First-principles data

Compound; Symmetry; System; Method; Result
C17H9Cl2NO3Pb; P-1; (11-1) surface, ending in H (out of C2HCl) over C, 2 H, 2 C, 2 C, OH, C2Cl (out of C2HCl) and Cl; r²SCAN+rVV10; Δz of surface H (positive away from the slab center) 0.28 angstrom
omeiite (OsAs2); -; (110) surface plane, outermost layer As, subsurface As and 2 Os; r2SCAN; Δz of surface As (positive away from the slab center) -0.47 angstrom
HfZrAu4 (110) surface; P4/mmm, #123; outermost layer HfZrAu4, subsurface HfZrAu4; r2SCAN; "Δz of surface Zr (positive away from the slab center) 0.02 angstrom; Δz of surface Au (positive away from the slab center) 0.01 angstrom; Δz of surface Hf (positive away from the slab center) -0.06 angstrom"
SrPdWO6 (11-22) surface; P312, #149; outermost layer half a layer of O, subsurface O, half a layer of O and SrPdW; r2SCAN; Δz of surface O (positive away from the slab center) 0.14 angstrom
LiCaMgSiN3 (11-1) surface; C2/m, #12; outermost layer CaN, subsurface LiMg; r2SCAN; "Δz of surface N (positive away from the slab center) -0.02 angstrom; Δz of surface Ca (positive away from the slab center) 0.09 angstrom"
KNa2FeO3 (001) surface; Pnma, #62; outermost layer 2 Na, subsurface O; r²SCAN+U; Δz of surface Na (positive away from the slab center) -0.12 angstrom
La3SiN4F (011) surface; Pnma, #62; outermost layer F, subsurface La; r2SCAN; Δz of surface F (positive away from the slab center) -0.11 angstrom
CaBiCuSe3; P21/m; (001) surface, ending in Se over BiSe; r²SCAN+rVV10; Δz of surface Se (positive away from the slab center) 0.00 angstrom
LaPd2SbP (101) surface; P4/nmm, #129; outermost layer La, subsurface PdP; r2SCAN; Δz of surface La (positive away from the slab center) -0.32 angstrom
CaAuSb; P63mc; (10-10) surface, ending in AuSb over 2 Ca; r2SCAN; "Δz of surface Au (positive away from the slab center) -0.33 angstrom; Δz of surface Sb (positive away from the slab center) 0.12 angstrom"
SrGe2O5 (110) surface; P-1, #2; outermost layer 2 O, subsurface O; r2SCAN; Δz of surface O (positive away from the slab center) -0.14 angstrom
scheelite-type HfSiO4 (101) surface; I41/a, #88; outermost layer O, subsurface Si, O, O and HfO; r2SCAN; Δz of surface O (positive away from the slab center) 0.01 angstrom
Dy2AuAl6Si4 (10-11) surface; R-3m, #166; outermost layer Dy, subsurface Al; r2SCAN; Δz of surface Dy (positive away from the slab center) -0.34 angstrom
CdZnTe2; P-4m2; (001) surface, ending in half a plane of Zn over Te; r²SCAN+rVV10; Δz of surface Zn (positive away from the slab center) -1.37 angstrom
Y3C4; P4/mnc; (100) surface, ending in Y3C3 over 2 C, Y3C3, Y3C4, Y3C3, 2 C, Y3C3, Y3C3, 2 C, Y3C3, Y3C4, Y3C3, 2 C, Y3C3 and 2 Y; r2SCAN; Δz of surface Y (positive away from the slab center) -0.12 angstrom
Ca2Co6P5; I4/mmm; (103) surface, ending in half a plane of P over P and Co; r2SCAN; Δz of surface P (positive away from the slab center) -0.29 angstrom